compound	case	functional	remark	result
isolated W adatom on Ta(110) under 1.5% biaxial compressive strain	-	r²SCAN+rVV10	not checked against measurements	lowest hopping diffusion barrier 0.732 eV
threefold-coordinated Si with two O and one Si neighbours and an unpaired dangling bond, near the SiO2/Si(110) interface	1.4 Å into the amorphous SiO2 from interface 1, total charge 0, reaction: Si-H → bare Si + H on a nearby anion	HISS	one path at one site in one model; the same calculation in HSE06 missed its lab check	energy barrier from the initial state to the transition state 3.75 eV; back-reaction barrier, Eb,rev 1.00 eV; total-energy change from initial to final state 2.74 eV
clean Si(001)-2×1 whose outermost atomic layer is Ge	reaction Bi (adatom) + Ge (top layer) → Bi (top layer) + Ge (adatom) (an adatom's exchange into the top layer), surface supercell of 2.36 nm²	r²SCAN+rVV10	not checked against measurements	reaction energy -0.24 eV
amorphous In-Ga oxide (In:Ga = 3:1)	O atom (bonded to 2 In and 2 Ga at 1.88 to 2.31 Å), defect-free, quenched sample 1	HSE06 on r²SCAN geometries	such values missed their lab check; a learned potential made the glass	¹⁷O C_Q 2.72 MHz